First-principles data

Crystal; Space group; Method; Remark; net magnetization [μB/atom]
YScO2(O2); No. 11; DFT (r2SCAN); -; 0.0
Pr2NiZn; P21/m; DFT (r2SCAN); 4f moments left out; 0.0
tungsten arsenide (W4As); No. 129; DFT (r2SCAN); -; 0.0
Sn2SeS; No. 26; optB86b-vdW; -; 0.0
Ca3Sc2Si3O12 garnet; -; DFT (r2SCAN); -; 0.0
luzonite Ga3AlAs4; No. 215; DFT (r2SCAN); -; 0.0
L21 Ni2ZnGe; -; DFT (r2SCAN); -; 0.0
Ta3Sb; P4/nmm; DFT (r2SCAN); -; 0.0
strontium aluminum oxide (SrAl2O4); No. 227; DFT (r2SCAN); -; 0.0
MgCuAl2; Cmcm; DFT (r2SCAN); -; 0.0
copper indium selenide (CuIn3Se5); No. 1; r²SCAN+rVV10; -; 0.0
K40Cu7GaO16Se8; Imm2; HSEsol; -; 0.0
BaPbGaTaO6; F-43m; DFT (r2SCAN); -; 0.0
lanthanum bismuth indium oxide (La2BiInO7); No. 91; DFT (r2SCAN); -; 0.0
intermetallic ZrNi; No. 62; DFT (r2SCAN); -; 0.0
barium palladium chloride (BaPdCl6); No. 148; DFT (r2SCAN); -; 0.0